Calculated properties

W3MoO12 in I4mm was studied in PBE0, where its calculated band gap equals 2.17 eV. Within HSE06 hybrid DFT, HfZr6In in Amm2 (+0.8% uniaxial strain along [001]) is found to have a volume of 23.0 Å³/atom. Within r2SCAN meta-GGA, rhombohedral Sn7SSe4Te2 in R-3m is found to have a calculated band gap of 0.00 eV. orthorhombic Nb3HfO8 in Pmmm was studied in vdW-DF-cx, where its density of states within about 0.4 eV of the Fermi level equals 0.460 states/eV per atom. trigonal W4RuRhAl6 in P-3m1 was studied in DFT (PBEsol), where its energy of formation equals -0.27 eV/atom. Within rev-vdW-DF2, orthorhombic V2SSe3 in Pmn2_1 ((001) plane strained biaxially by -1.5%) is found to have a largest spin moment on one atom of 0.000 μB, an energy relative to the unstrained cell of 4.520 meV/atom and a mean in-plane stress, positive in tension of -2.145 GPa. Within PET-MAD-S 1.6+D3(BJ) (machine-learned potential), orthorhombic CdHg3Se2Te2 in Cmm2 is found to have an energy of formation of -0.31 eV/atom. L12 PtNi3 in Pm-3m (+1% biaxial strain in the (111) plane) was studied in MEAM (force field), where its volume equals 12.1 Å³/atom. hexagonal GdF3 in P6_3/m was studied in PET-OMat-S+D3(BJ) (machine-learned potential), where its volume equals 14.3 Å³/atom. Within r2SCAN+D3(BJ), 1T-TiSe2 (at 4 GPa, starting from the P-3c1 structure) is found to have a density of 5.697 g/cm³, a mean distance to the nearest neighbour of 2.520 Å and a shortest distance from Ti to another atom of 2.520 Å. In the lab, TiSe2 (hexagonal, P-3m1) at ambient pressure shows a density of 5.26 g/cm³. tetragonal Au2Ag3 in I4/mmm was studied in MS-PBEl, where its volume equals 17.0 Å³/atom. orthorhombic Co5Fe3 in Cmmm was studied in PBEsol+SOC, where its density of states within about 0.2 eV of the Fermi level equals 1.018 states/eV per atom, its largest spin moment on one atom equals 2.650 μB and its largest orbital moment on one atom, in size equals 0.085 μB. Y4Co2Sn5 in C2/m was studied in HSE06 hybrid DFT, where its density of states within about 0.4 eV of the Fermi level equals 0.429 states/eV per atom. hexagonal Ti2Sn in P6_3/mmc was studied in HSE06 hybrid DFT, where its shear modulus (Hill average) equals 72.78 GPa, its Young's modulus (Hill average) equals 183.7 GPa, its elastic constant C11 equals 240.1 GPa, its elastic constant C12 equals 107.0 GPa, its elastic constant C13 equals 47.15 GPa and its elastic constant C33 equals 276.4 GPa. Within HSE06 hybrid DFT, CaCu4In2Sn in R-3m (on the lattice of CaPd4In2Sn) is found to have a density of states within about 0.2 eV of the Fermi level of 0.346 states/eV per atom. Within SevenNet-0 (machine-learned potential), rhombohedral LiFeSe2 in R-3m is found to have an energy of formation of -0.59 eV/atom.